According to MACE-MPA-0 (machine-learned potential), tetragonal barium strontium gold oxide (BaSrAu₄O₈) in I4̄ has a S-wave velocity of the polycrystalline material of 2.008 km/s and a θD from elastic constants of 269.0 K.

At the PBE+D3 level, orthorhombic intermetallic AuIn₂AgSn in Amm2 shows a calculated bandgap of 0.0 eV.